DFT results

Calculations on a vacuum-separated Hf0.5Zr0.5O2 (100) slab containing 8 cation planes and constructed from the tetragonal structure (space group P42/nmc) (indexed using lattice parameters 3.6, 3.6 and 5.2 Å, alternating planes of hafnium and zirconium, uptake of 1 NH3 per 37 Å² cell on each face) with LDA on r²SCAN+rVV10 geometries (remark: not checked against measurements; it may have no barrier to the lower form; sensitive to the arrangement of H; only metastable) yield an absolute difference in E_vac between the top and bottom surfaces of 0.00 eV.
Calculations on an unsupported (100) film of bct (P42/mnm) AlN, 6 cation layers thick (2×1 slab with HF adsorbed on both sides, 2 per 33 Å² on each, indexed to a 5.3 × 5.3 × 3.1 Å cell) with PBEsol on r²SCAN+rVV10 geometries (remark: not checked against measurements; sensitive to the arrangement of H) yield an absolute difference in E_vac between the top and bottom surfaces of 0.00 eV.